Computed values

At the r2SCAN+rVV10 level, the reaction O-Hf(MeCp)2(OMe)* + H2O + H2O → O-Hf(MeCp)2(OH)* + MeOH + H2O (co-reactant's ligand exchange; following O-H* + Hf(MeCp)2Me(OMe) → O-Hf(MeCp)2(OMe)* + CH4; the grafted Hf is bonded to one O of the surface) on α-cristobalite SiO2(101) with single silanols (one OH per surface Si) at 4.9 per nm² (in-plane supercell area 1.63 nm²) (remark: not checked against measurements) shows a coadsorption energy E_co-ads of both molecules before they react, negative if bound of -1.26 eV, an energy of reaction between isolated reactants and isolated products of 0.34 eV, an energy of reaction from isolated reactants to isolated products, at the best site identified of -0.07 eV, a pre-desorption reaction energy, from separated reactants to adsorbed products of -0.55 eV and an overall ΔE for desorbing the two volatile by-products of 0.89 eV. According to HSE06-D3(BJ)//r2SCAN+rVV10 with a CCSD(T) cluster correction, the etch step (*N)2(*NH)Si(SH) + HF(g) + H2O(g) → (*N)2(*NH)SiF + H2O(g) + H2S(g) (HF replacing SH, with H2O as the proton's relay) on β-Si3N4(0001) with 6.0 NH2 and 6.0 NH per nm² (1.50 nm² cell) (remark: not checked against measurements; a lower adsorbed state, with the proton already passed, may exist) has an E(slab with both reactants co-adsorbed) − E(slab) − ΣE(isolated molecules) of -0.94 eV. At the RPBE//r2SCAN+rVV10 level, the etch step (*Si)3Si(CH3) + HF(g) + H2O(g) → (*Si)2SiF(CH3) + *SiH + H2O(g) (HF breaking the Si-Si back bond, with H2O as the proton's relay) on Si(111), with one CH3 on each top Si atom (1.15 nm² cell) (remark: not checked against measurements) shows an E(slab with both reactants co-adsorbed) − E(slab) − ΣE(isolated molecules) of -0.28 eV, an E(separated products) − E(separated reactants) of 0.78 eV, an energy change on forming the adsorbed products from the separated reactants of 0.82 eV and an E_des of the gaseous product of -0.04 eV. According to r2SCAN+rVV10, the etch step (*Ge)(*GeH)2GeH + HF(g) + H2O(g) → (*Ge)(*GeH)2GeF + H2(g) + H2O(g) (HF replacing H, with H2O as the proton's relay) on hydrogen-terminated germanium (110) with one Ge-H bond per top-layer atom (A_cell = 1.36 nm²) (remark: not checked against measurements) has an E(slab with both reactants co-adsorbed) − E(slab) − ΣE(isolated molecules) of -0.69 eV, an E(separated products) − E(separated reactants) of -0.42 eV, an energy change on forming the adsorbed products from the separated reactants of -0.79 eV and a ΔE for desorbing both volatile reaction products of 0.37 eV. At the rev-vdW-DF2//r2SCAN+rVV10 level, the etch step (*Si)SiF3 + HF(g) + H2O(g) → *SiH + H2O(g) + SiF4(g) (HF breaking the last Si-Si back bond, with H2O as the proton's relay; once the site has reacted with 2 HF) on (100)-oriented Si0.5Ge0.5 with a 2×1 surface whose dimer atoms each carry one H (on the Si atom starting with three Si–F bonds (1.58, 1.59, 1.59 Å) and one Si–Si bond (2.33 Å), rupture of the 2.33 Å bond, 1.22 nm² per cell) (remark: not checked against measurements; one random arrangement of the alloy) shows an E(slab with both reactants co-adsorbed) − E(slab) − ΣE(isolated molecules) of -0.72 eV.